Computed values

Pt3NiAl4 in R3, No. 146, (0001) plane strained biaxially by -1.2% by DFT-PBEsol => strain-induced change in total energy 4.124 meV per atom, mean in-plane normal stress in the tension-positive convention -3.965 GPa
Cd7S5Se2 in R3m, -4.5% biaxial strain in the (0001) plane by MACE-MPA-0 (machine-learned potential) => strain-induced change in total energy 29.28 meV per atom, mean in-plane normal stress in the tension-positive convention -3.929 GPa
hexagonal BN, uniaxially strained by -1.5% along [1-100] by GFN1-xTB (tight binding) => strain-induced change in total energy 5.082 meV per atom, uniaxial stress σ (positive in tension) -11.87 GPa
HgTiO3 in R-3c, +2% uniaxial strain along [1-100] by PET-MAD-S 1.6 (machine-learned potential) => strain-induced change in total energy 3.251 meV per atom, uniaxial stress σ (positive in tension) 4.564 GPa
InGaTeSe in P2/m, No. 10, uniaxially strained by -1.6% along [001] by PET-MAD-S 1.6 (machine-learned potential) => strain-induced change in total energy 1.035 meV per atom, uniaxial stress σ (positive in tension) -0.818 GPa
cubic Ag2O, (110) plane strained biaxially by +1.6% by DFT-PBEsol => strain-induced change in total energy -0.183 meV per atom, mean in-plane normal stress in the tension-positive convention -0.077 GPa
Ga2AlP3 in I-4m2, No. 119, (001) plane strained biaxially by -1.5% by DFT-PBE => strain-induced change in total energy 4.063 meV per atom, mean in-plane normal stress in the tension-positive convention -2.041 GPa
Ruddlesden-Popper Sr2TiO4 in I4/mmm, No. 139, (100) plane strained biaxially by -1.5% by DFT (r2SCAN) => strain-induced change in total energy 5.914 meV per atom, mean in-plane normal stress in the tension-positive convention -4.792 GPa
TiTa4NbC6 in P3m1, No. 156, uniaxially strained by +0.8% along [0001] by PET-OMat-S (machine-learned potential) => strain-induced change in total energy 0.843 meV per atom, uniaxial stress σ (positive in tension) 2.982 GPa
V2NbMoO8 in Cmmm, No. 65, +2% biaxial strain in (100), no Poisson relaxation by PET-OMat-S (machine-learned potential) (remark: doubtful: it relaxed to a cell whose proportions differ from the given one's by over 8%) => strain-induced change in total energy 4.355 meV per atom, mean in-plane normal stress in the tension-positive convention 9.007 GPa
rhombohedral BaTiO3, (0001) plane strained biaxially by -2.4% by PET-OMat-S+D3(BJ) (machine-learned potential) => strain-induced change in total energy 15.56 meV per atom, mean in-plane normal stress in the tension-positive convention -8.375 GPa
PbCdSeTe in R3m, No. 160, +3% [11-20] uniaxial strain, lateral dimensions fixed by DFT (LDA) => strain-induced change in total energy 6.608 meV per atom, uniaxial stress σ (positive in tension) 2.520 GPa
MgZnSi2O6 in Cm, +1.5% biaxial strain in the (100) plane, other dimensions held by PET-OMAD-S (machine-learned potential) => strain-induced change in total energy 6.002 meV per atom, mean in-plane normal stress in the tension-positive convention 6.093 GPa
Ti3AlC2 in P6_3/mmc, No. 194, +1% biaxial strain in (0001), no Poisson relaxation by PET-MAD-S 1.6 (machine-learned potential) => strain-induced change in total energy 3.195 meV per atom, mean in-plane normal stress in the tension-positive convention 3.966 GPa
ordered Zn0.5Hg0.5Te in R3m, No. 160, +2% biaxial strain in (0001), no Poisson relaxation by DFT (LDA) => strain-induced change in total energy 8.265 meV per atom, mean in-plane normal stress in the tension-positive convention 2.058 GPa
ordered Ta0.5Nb0.5Co3 in P-6m2, No. 187, uniaxially strained by -1.5% along [11-20] by PET-OMat-S (machine-learned potential) => strain-induced change in total energy 2.400 meV per atom, uniaxial stress σ (positive in tension) -4.330 GPa
Cu in Fm-3m, +3% uniaxial strain along [111], other dimensions held by DFT-PBEsol (remark: doubtful) => strain-induced change in total energy 8.892 meV per atom
CuS2 in Pa-3, No. 205, uniaxially strained by -2% along [111] by PET-OMat-S (machine-learned potential) => strain-induced change in total energy 2.013 meV per atom, uniaxial stress σ (positive in tension) -1.966 GPa
TiSiO4 in F-43m, No. 216, +1.2% shear, axes [110] and [001] by hybrid DFT (HSE06) (remark: doubtful: it includes the strain energy of another functional's geometry) => strain-induced change in total energy 0.384 meV per atom
ordered Al0.5Ga1.5O3 in Cm, No. 8, (001) plane strained biaxially by -0.75% by DFT-PBEsol => strain-induced change in total energy 1.330 meV per atom, mean in-plane normal stress in the tension-positive convention -2.463 GPa
VO2(B), uniaxially strained by -3% along [100] by MACE-MPA-0 (machine-learned potential) => strain-induced change in total energy 5.275 meV per atom, uniaxial stress σ (positive in tension) -4.668 GPa
LiMg14BiO16 in P4/mmm, No. 123, (001) plane strained biaxially by -1% by DFT-PBEsol => strain-induced change in total energy 2.135 meV per atom, mean in-plane normal stress in the tension-positive convention -3.232 GPa
hexagonal CdTe in P6_3mc, No. 186, (0001) plane strained biaxially by -0.8% by WC => strain-induced change in total energy 1.042 meV per atom, mean in-plane normal stress in the tension-positive convention -0.573 GPa
WTi4C5 in R-3m, No. 166, (10-10) plane strained biaxially by +1% by PET-OMAD-S (machine-learned potential) => strain-induced change in total energy 3.143 meV per atom, mean in-plane normal stress in the tension-positive convention 5.041 GPa
ordered Sn0.6Ge0.2Si0.2 in R3m, No. 160, (0001) plane strained biaxially by -1% by GFN1-xTB (tight binding) => strain-induced change in total energy 1.784 meV per atom, mean in-plane normal stress in the tension-positive convention -0.796 GPa
NaLi5P2 in P3m1, +1% biaxial strain in the (0001) plane by DFT-PBEsol => strain-induced change in total energy 0.775 meV per atom, mean in-plane normal stress in the tension-positive convention 0.960 GPa
WSTe, freestanding sheet, strained -0.5% along both in-plane axes by Stillinger-Weber (force field) => strain-induced change in total energy 0.592 meV per atom, mean normal membrane stress (tension positive) -0.593 N/m
Ga2AlAs3 in P3m1, +1.6% biaxial strain in the (0001) plane by GFN1-xTB (tight binding) => strain-induced change in total energy 4.131 meV per atom, mean in-plane normal stress in the tension-positive convention 1.765 GPa
PbCdSnTe3 in Cm, No. 8, uniaxially strained by +3% along [100] by PET-OMat-S (machine-learned potential) => strain-induced change in total energy 1.496 meV per atom, uniaxial stress σ (positive in tension) 0.508 GPa
spinel Ni2GeO4, (001) plane strained biaxially by -1.6% by rigid-ion Morse (force field) => strain-induced change in total energy 4.796 meV per atom, mean in-plane normal stress in the tension-positive convention -4.876 GPa
Ru3SiGe4 in P3m1, -2.25% biaxial strain in the (0001) plane by PET-OMat-S (machine-learned potential) => strain-induced change in total energy 8.075 meV per atom, mean in-plane normal stress in the tension-positive convention -3.127 GPa
MoSSe in P-6m2, No. 187, uniaxially strained by -0.5% along [0001] by SevenNet-l3i5+D3(BJ) (machine-learned potential) => strain-induced change in total energy 0.075 meV per atom, uniaxial stress σ (positive in tension) -0.277 GPa